{"compound": "Ru(0001), with a quarter layer of O in hcp hollows (2×2)", "system": "reaction NH3 → NH2* + H* (dissociative adsorption), 1.01 nm² cell", "method": "transition-state theory on RPBE//r²SCAN+rVV10", "remark": "r2SCAN+rVV10 missed its lab check on barriers", "log10 of the reaction rate per free site in s⁻¹ from the gas at 1 Torr and 400 °C": -2.0, "log10 k (s⁻¹) for barrier crossing from the adsorbed state, 100 °C": -5.9, "log10 k (s⁻¹) for barrier crossing from the adsorbed state, 200 °C": -1.7, "log10 k (s⁻¹) for barrier crossing from the adsorbed state, 300 °C": 1.0, "log10 k (s⁻¹) for barrier crossing from the adsorbed state, 400 °C": 2.9}